Calculated properties

Compound; Symmetry; Case; Theory; Result
AlGeSe; R-3m; (0001) surface; r2SCAN; ionisation energy 4.56 eV
SrFeIrO6; P312, no. 149; -; r2SCAN; E_f -1.58 eV atom⁻¹